DFT results

* lead diffusing via Si⁰–Si³⁺–O at the SiO₂/Si(110) interface (model A, entry 8, Si–Si bond length 2.34 Å, Si–O–Si bond angle 134°): PET-MAD (a learned potential) form. energy w.r.t. the atom in c-Si 3.74 eV, final-state energy relative to the initial state of the hop -1.92 eV